Calculated properties

- unmodified tantalum (110), ordered monolayer of the thiol C7H8S (R-SH → RS* + ½ H2, R = benzyl), coverage 4.35 molecules nm⁻², 2 per surface cell: rev-vdW-DF2 (remark: not checked against measurements; a packing with broken molecules is lower, so the layer may not last) reaction energy per molecule (from the uncoated surface and the gas, negative if favourable) -3.07 eV, reaction energy per area (from the uncoated surface and the gas, negative if favourable) -13.3 eV/nm²
- unmodified copper (100), ordered monolayer of the carboxylic acid C13H10O2 (R-COOH → RCOO* + ½ H2, R = biphenyl-4-yl), coverage 3.94 molecules nm⁻², 2 per surface cell: r²SCAN+rVV10 on rev-vdW-DF2 geometries (remark: not checked against measurements) reaction energy per molecule (from the uncoated surface and the gas, negative if favourable) -1.90 eV, work function of the uncoated surface 4.67 eV
- bare Co(0001), ordered monolayer of the carboxylic acid C7H5F9O2 (R-COOH → RCOO* + ½ H2, R = 1H,1H,2H,2H-perfluorohexyl), 3.81 molecules per nm², 2 per cell: rev-vdW-DF2 (remark: not checked against measurements) reaction energy per molecule (from the uncoated surface and the gas, negative if favourable) -1.40 eV, reaction energy per area (from the uncoated surface and the gas, negative if favourable) -5.3 eV/nm², work function of the uncoated surface 5.23 eV
- clean AlN(10-10) surface, ordered monolayer of the amine C10H6F17N (R-NH2 → RNH2*, R = 1H,1H,2H,2H-perfluorodecyl), coverage 2.16 molecules nm⁻², 1 per surface cell: rev-vdW-DF2 (remark: not checked against measurements; protons moved, so the layer isn't quite the equation's product) reaction energy per molecule (from the uncoated surface and the gas, negative if favourable) -3.31 eV, reaction energy per area (from the uncoated surface and the gas, negative if favourable) -7.2 eV/nm²
- unmodified rhodium (111), ordered monolayer of the thiol C7H8S (R-SH → RS* + ½ H2, R = benzyl), coverage 4.02 molecules nm⁻², 2 per surface cell: BEEF-vdW on rev-vdW-DF2 geometries (remark: not checked against measurements) reaction energy per molecule (from the uncoated surface and the gas, negative if favourable) -1.86 eV, work function of the uncoated surface 5.36 eV
- pristine (110) surface of rutile SnO2, ordered monolayer of the thiol C10H5F17S (R-SH → RS* + H*, R = 1H,1H,2H,2H-perfluorodecyl, H* on a surface anion), coverage 3.11 molecules nm⁻², 2 per surface cell: optB88-vdW on rev-vdW-DF2 geometries (remark: not checked against measurements; sensitive to the slab's thickness) reaction energy per molecule (from the uncoated surface and the gas, negative if favourable) -2.94 eV
- unmodified iridium (111), ordered monolayer of the carboxylic acid C12H24O2 (R-COOH → RCOO* + ½ H2, R = undecyl), coverage 4.49 molecules nm⁻², 2 per surface cell: r²SCAN+rVV10 on rev-vdW-DF2 geometries (remark: not checked against measurements; a thicker slab probably binds a little more strongly) reaction energy per molecule (from the uncoated surface and the gas, negative if favourable) -1.87 eV
- unmodified aluminum (111), ordered monolayer of the alkyne C14H26 (R-C≡CH → RCC* + ½ H2, R = dodecyl), coverage 4.84 molecules nm⁻², 1 per surface cell: optB88-vdW on rev-vdW-DF2 geometries (remark: not checked against measurements; a thicker slab binds a little more weakly) reaction energy per molecule (from the uncoated surface and the gas, negative if favourable) -1.88 eV
- clean RuAl(110) surface, ordered monolayer of the alcohol C12H26O (R-OH → RO* + ½ H2, R = dodecyl), coverage 5.32 molecules nm⁻², 2 per surface cell: rev-vdW-DF2 (remark: not checked against measurements; r2SCAN+rVV10's magnetism here may be an artefact) reaction energy per molecule (from the uncoated surface and the gas, negative if favourable) -1.89 eV, reaction energy per area (from the uncoated surface and the gas, negative if favourable) -10.0 eV/nm², work function of the uncoated surface 4.94 eV
- pristine (110) surface of rutile TiO2, ordered monolayer of the phosphonic acid C4H11O3P (R-PO(OH)2 → RPO3H* + H*, R = butyl, H* on a surface anion), coverage 5.23 molecules nm⁻², 2 per surface cell: r²SCAN+rVV10 on rev-vdW-DF2 geometries (remark: not checked against measurements; sensitive to the slab's thickness; not every molecule is bonded to the surface; protons moved, so the layer isn't quite the equation's product) reaction energy per molecule (from the uncoated surface and the gas, negative if favourable) -2.35 eV
- bare (-111)-oriented monoclinic HfO2 surface, ordered monolayer of the carboxylic acid C12H25NO2 (R-COOH → RCOO* + H*, R = 11-aminoundecyl, H* on a surface anion), coverage 4.58 molecules nm⁻², 2 per surface cell: BEEF-vdW on rev-vdW-DF2 geometries (remark: not checked against measurements) reaction energy per molecule (from the uncoated surface and the gas, negative if favourable) -2.27 eV